When Be1 Hg1 S2 [I-42d] is calculated with r²SCAN (remark: no self-trapped carrier was found), the EST(h⁺) is 0.00 eV.